{"compound": "YPdAs(100)", "space_group": "Pnma", "system": "slab thickness = 3.5 Å", "method": "DFT-r2SCAN", "remark": "doubtful: the gap is so narrow that the bands may be crossed or inverted", "computed smallest direct gap [eV]": 0.137}
{"compound": "In2AlSb3", "space_group": "Imm2", "method": "DFT-PBEsol", "computed smallest direct gap [eV]": 0.206}
{"compound": "Sn3O4 (tritin tetroxide)", "space_group": "P21/c", "system": "freestanding sheet, 2-layer", "method": "HSE06+D3", "computed smallest direct gap [eV]": 2.913}
{"compound": "InGa3P3As", "space_group": "R3m", "system": "(11-20) surface, 4.0 Å film", "method": "DFT-HSE06", "computed smallest direct gap [eV]": 2.639}
{"compound": "Sb2Se3 (antimony selenide)", "space_group": "P21/m", "system": "(010) face, slab thickness = 4.0 Å", "method": "HISS", "computed smallest direct gap [eV]": 2.743, "measured": "bulk Sb2Se3 (orthorhombic, Pnma): smallest direct gap = 1.17 eV (298 K)"}
{"compound": "Na3LiWO5", "space_group": "P-1", "method": "DFT-PBEsol", "computed smallest direct gap [eV]": 3.551}
{"compound": "TiCl2", "space_group": "Fmm2", "system": "sheet, 1 layer", "method": "HSE06+D3", "computed smallest direct gap [eV]": 1.631}
{"compound": "Rb2MgCl2Br2", "space_group": "I4/mmm", "method": "HSEsol", "computed smallest direct gap [eV]": 5.511}